Computed values

Crystal & Case & Method & Remark & net Mo GPC at 100 °C [atoms/nm²] & net Mo GPC at 200 °C [atoms/nm²] & net Mo GPC at 300 °C [atoms/nm²] & net Mo GPC at 400 °C [atoms/nm²] \\
\hline
thermal ALD of Mo on Mo(110) from MoO2(acac)2, then AlH3(N(CH3)3) & doses: 10 Pa for 2 s then 100 Pa for 10 s, with 5 s purges, acac: acetylacetonate & a mean-field microkinetic model on rev-vdW-DF2 (worse than guessing on published processes) & this model missed its lab check; the model has no sink for the precursor's carbon, so any that stays limits growth; saturation is unsure, as dense layers rebuild the surface; the cycles deposit an excess of the co-reactant's metal, with solid Al2O3 favoured; the co-reactant alone keeps depositing its own metal & 0.018 & 0.050 & 0.042 & 0.0070 \\